Calculated properties

[HSE06 ΔSCF on r2SCAN+rVV10 geometries] amorphous SiO₂ with 4.1 Si-CH₃ groups/nm², C atom (bonded to 3 H and Al; one of 2 alike) of intact adsorbed AlMe2Cl, adsorbed at an areal density of 0.69/nm² (remark: its lab check passed, but had no case like this; one small patch, and a learned potential made the glass): core-level C 1s binding energy (from the vacuum level of the adsorbate-free surface, calibrated to one measured line) = 287.86 eV